Computed values

Q: What does PBE0-D3(BJ)/SMD//B3LYP-D4 give for the aqueous cleavage of the Zr-O bond of Zr(OH)3-OZr(OH)3 (a cluster model of ZrO2) by H3PO4 (2 further explicit waters, etchant at 1 mol/L, an alternative to the lowest path found, a path on which the metal first binds the new group) (remark: this method missed its lab check; the metal has fewer neighbors than in many solids, so may react far more easily than its film; the metal may hold too few waters; ωB97M-V's barriers on metals are below measured ones; forms with a further bridge, which can be much lower, were left out)?
A: The Gibbs free energy of activation ΔG‡ at 25 °C for the greatest climb from the reactants or any previously reached minimum is 48.3 kJ mol⁻¹.

Q: What does PBE0-D3(BJ)/SMD//B3LYP-D4 give for the aqueous cleavage of the Si-O bond of Si(OH)2F-OSi(OH)3 (a cluster model of SiO2) by H3PO4 (1 further explicit water, etchant at 1 mol/L, an alternative to the lowest path found, associative path) (remark: this method missed its lab check)?
A: The Gibbs free energy of activation ΔG‡ at 25 °C for the greatest climb from the reactants or any previously reached minimum is 55.0 kJ mol⁻¹.

Q: What does ωB97M-V/C-PCM//B3LYP-D4 give for the H₃PO₄-mediated scission of the Si–O bond of Si(CH₂CH₂CF₃)(OH)₂-OSiH₃, a cluster model of a low-κ film or a silane monolayer, in water (3 further explicit waters, etchant at 1 mol/L, associative path) (remark: this method missed its lab check; a lower path may exist)?
A: The Gibbs free energy of activation ΔG‡ at 25 °C for the greatest climb from the reactants or any previously reached minimum is 79.3 kJ mol⁻¹ and the log10 of the pseudo-first-order Eyring rate constant per bond in s⁻¹ at 25 °C and 1 mol/L etchant is -1.1.

Q: What does ωB97M-V/SMD//B3LYP-D4 give for the aqueous oxidation of the Al-As bond of AlCl2(H2O)-AsH2 (a cluster model of AlAs) by Br2 (3 further explicit waters, etchant at 1 mol/L, multistep oxidation) (remark: this method missed its lab check; rough, as its top isn't a saddle; the metal has fewer neighbors than in many solids, so may react far more easily than its film; the metal may hold too few waters; ωB97M-V's barriers on metals are below measured ones)?
A: The Gibbs free energy of activation ΔG‡ at 25 °C for the greatest climb from the reactants or any previously reached minimum is 8.3 kJ mol⁻¹ and the log10 of the pseudo-first-order Eyring rate constant per bond in s⁻¹ at 25 °C and 1 mol/L etchant is 11.3.

Task: estimate the PBE0-D3(BJ)/SMD//B3LYP-D4 result for the aqueous cleavage of the Hf-N bond of HfF3-NHHf(OH)3 (a cluster model of the oxidised surface of a nitride of Hf) by acid hydrolysis with H3O⁺ (3 further explicit waters, etchant at 1 mol/L, hydrolysis) (remark: this method missed its lab check; the metal has fewer neighbors than in many solids, so may react far more easily than its film; the metal may hold too few waters; ωB97M-V's barriers on metals are below measured ones; forms with a further bridge, which can be much lower, were left out).
Answer: Gibbs free energy of activation ΔG‡ at 25 °C for the greatest climb from the reactants or any previously reached minimum 70.1 kJ mol⁻¹ and log10 of the pseudo-first-order Eyring rate constant per bond in s⁻¹ at 25 °C and 1 mol/L etchant 0.5

Q: What does LC-ωPBE-D3(BJ)/SMD//B3LYP-D4 give for the wet-etch step in which aqueous HF₂⁻ breaks the Ga-O bond of the Ga₂O₃ cluster model GaCl₂(H₂O)-OGa(OH)₂(H₂O) (3 further explicit waters, etchant at 1 mol/L, an alternative to the lowest path found, a path on which the metal first binds the new group) (remark: this method missed its lab check; the metal has fewer neighbors than in many solids, so may react far more easily than its film; the metal may hold too few waters; ωB97M-V's barriers on metals are below measured ones; forms with a further bridge, which can be much lower, were left out)?
A: The Gibbs free energy of activation ΔG‡ at 25 °C for the greatest climb from the reactants or any previously reached minimum is 27.5 kJ mol⁻¹.

Task: estimate the PBE0-D3(BJ)/SMD//B3LYP-D4 result for the aqueous oxidation of the Si-As bond of SiF3-AsH2 (a cluster model of arsenic-doped silicon) by peracetic acid (3 further explicit waters, etchant at 1 mol/L, an alternative to the lowest path found, multistep oxidation) (remark: this method missed its lab check; rough, as a constrained structure stands in for a saddle).
Answer: Gibbs free energy of activation ΔG‡ at 25 °C for the greatest climb from the reactants or any previously reached minimum 66.9 kJ mol⁻¹

Q: What does PBE0-D3(BJ)/SMD//B3LYP-D4 give for the cleavage of the Si–Ge bond by aqueous F⁻ in the Si(GeH₃)(OH)₂-GeH₃ cluster model of SiGe (1 further explicit water, etchant at 1 mol/L, associative path) (remark: this method missed its lab check; with so few waters the barrier may be far off; ωB97M-V's barriers for Ge and SiGe are far above those from measured etch rates)?
A: The Gibbs free energy of activation ΔG‡ at 25 °C for the greatest climb from the reactants or any previously reached minimum is 30.2 kJ mol⁻¹ and the log10 of the pseudo-first-order Eyring rate constant per bond in s⁻¹ at 25 °C and 1 mol/L etchant is 7.5.

Q: What does PBE0-D3(BJ)/SMD//B3LYP-D4 give for the aqueous cleavage of the Si-Si bond of SiH(OH)-SiH2 in the ring SiH(OH)(SiH2)5 (a cluster model of amorphous silicon) by F⁻ (3 further explicit waters, etchant at 1 mol/L, associative path) (remark: this method missed its lab check; rough, as its top isn't a saddle)?
A: The Gibbs free energy of activation ΔG‡ at 25 °C for the greatest climb from the reactants or any previously reached minimum is 51.9 kJ mol⁻¹ and the log10 of the pseudo-first-order Eyring rate constant per bond in s⁻¹ at 25 °C and 1 mol/L etchant is 3.7.

Q: What does LC-ωPBE-D3(BJ)/SMD//B3LYP-D4 give for Si–O bond scission by water in the aqueous phase for silicon oxynitride modeled as the Si(NH₂)₂(OH)-OSiH₃ cluster (3 further explicit waters, in pure water, a second alternative to the lowest path found, associative path) (remark: this method missed its lab check)?
A: The Gibbs free energy of activation ΔG‡ at 25 °C for the greatest climb from the reactants or any previously reached minimum is 72.0 kJ mol⁻¹.

Task: estimate the ωB97M-V/SMD//B3LYP-D4 result for the aqueous cleavage of the Si-O bond of Si(OH)3-OGe(OH)3 (a cluster model of SiGe's oxide) by water (helped by NH3) (3 further explicit waters, etchant at 1 mol/L, associative path) (remark: this method missed its lab check).
Answer: Gibbs free energy of activation ΔG‡ at 25 °C for the greatest climb from the reactants or any previously reached minimum 54.6 kJ mol⁻¹, log10 of the pseudo-first-order Eyring rate constant per bond in s⁻¹ at 25 °C and 1 mol/L etchant 3.2 and log k_2 (Eyring, per bond, k_2 in M⁻¹ s⁻¹, 25 °C, infinite dilution) 3.4

Task: estimate the LC-ωPBE-D3(BJ)/SMD//B3LYP-D4 result for the aqueous oxidation of the Si-H bond of SiH-H on an edge of a ten-atom cage cut from silicon and capped with H, as on a (100) face (a cluster model of silicon) by peracetic acid with HF (3 further explicit waters, etchant at 1 mol/L, its parts already together, one-step oxidation) (remark: this method missed its lab check).
Answer: Gibbs free energy of activation ΔG‡ at 25 °C for the greatest climb from the reactants or any previously reached minimum 150.2 kJ mol⁻¹ and common logarithm of the transition-state theory (TST) rate per bond per second with 1 molar pre-associated etchant at 25 °C -13.5

Task: estimate the PBE0-D3(BJ)/SMD//B3LYP-D4 result for the Ge-Si hydrolysis step in acidic wet etching of SiGe (modeled by the GeH₃-SiH₃ cluster) with aqueous H₃O⁺ (3 further explicit waters, etchant at 1 mol/L, direct path with no adduct) (remark: this method missed its lab check; ωB97M-V's barriers for Ge and SiGe are far above those from measured etch rates).
Answer: Gibbs free energy of activation ΔG‡ at 25 °C for the greatest climb from the reactants or any previously reached minimum 195.3 kJ mol⁻¹ and log10 of the pseudo-first-order Eyring rate constant per bond in s⁻¹ at 25 °C and 1 mol/L etchant -21.4

Q: What does PBE0-D3(BJ)/SMD//B3LYP-D4 give for the aqueous oxidation of the Si-H bond of Si-H at a corner of a ten-atom cage cut from silicon and capped with H, as on a (111) face (a cluster model of silicon) by H2O2 with NH3 (3 further explicit waters, etchant at 1 mol/L, its parts already together, multistep oxidation) (remark: this method missed its lab check)?
A: The Gibbs free energy of activation ΔG‡ at 25 °C for the greatest climb from the reactants or any previously reached minimum is 100.1 kJ mol⁻¹ and the common logarithm of the transition-state theory (TST) rate per bond per second with 1 molar pre-associated etchant at 25 °C is -4.7.

Task: estimate the ωB97M-V/C-PCM//B3LYP-D4 result for H₃PO₄-promoted aqueous hydrolysis of the Si–H bond in a Si(SiH₃)₂(OH)-H cluster representing silicon (3 further explicit waters, etchant at 1 mol/L, associative path) (remark: this method missed its lab check).
Answer: Gibbs free energy of activation ΔG‡ at 25 °C for the greatest climb from the reactants or any previously reached minimum 113.4 kJ mol⁻¹ and log10 of the pseudo-first-order Eyring rate constant per bond in s⁻¹ at 25 °C and 1 mol/L etchant -7.1